Computed values

Mg2ZrSnO6 (R3)
functional: r²SCAN
mean atomic volume: 11.3 A^3/atom

TaAg4 (C2/m)
functional: r²SCAN-L
DOS near EF (about ±0.4 eV): 0.679 states/eV per atom

C4H8N10S8 (P-1)
functional: BLYP+D3
calculated minimum direct band gap: 1.020 eV

WSi4C5 (R3m)
functional: GGA-PBEsol
ρ_calc: 5.464 g/cc
average nearest-neighbor distance ⟨dNN⟩: 1.899 Å
unit-cell parameter a: 3.086 Å
c-axis lattice parameter: 39.38 Å
mean bond length between the W site and its 4 nearest neighbours: 2.041 Å

ScNiO3 (R-3c)
functional: SevenNet-0 (machine-learned potential)
remark: without LO-TO splitting
top zone-centre optical mode: 514 cm^-1

BaNbS3 (Pm-3m)
functional: AM05
DOS near EF (about ±0.2 eV): 0.285 states/eV per atom

CrTi2MoN4 (R3m), using the CrTi2ZrN4 cell parameters
functional: r²SCAN
remark: doubtful
DOS near EF (about ±0.2 eV): 0.444 states/eV per atom
spin polarization P close to the Fermi level: 4.99 %
largest atomic spin magnetic moment: 2.545 μ_B

Zr2RuGe2 (P4/mbm), -0.5% [110] uniaxial strain
functional: GGA-PBEsol
mean atomic volume: 17.1 A^3/atom